DFT results

compound & space group & system & functional & remark & magnetization M [μB/atom] \\
\hline
Ca$_2$FeNbO$_6$ & P4/mmm & - & LDA & - & 0.27 \\
FeCo7 & P4/mmm & - & LDA & - & 1.66 \\
CrTiNbN3 & P3m1 & -1% biaxial strain in the (0001) plane & optB88-vdW & - & 0.38 \\
Ti2Mn2GaC3 & P63/mmc & - & PBE & - & 0.42 \\
Pd$_4$Co$_2$Si$_3$ & Amm2 & - & r²SCAN+rVV10 & - & 0.23 \\
Co2PtNi5 & P4/mmm & - & AM05 & - & 0.90 \\
MnFePtPd & P4mm & - & PBE & not the ground state & 1.95 \\
MnBi$_2$Se$_4$ & C2/m & -1.5% equibiaxial strain in (001) & PBEsol & - & 0.71 \\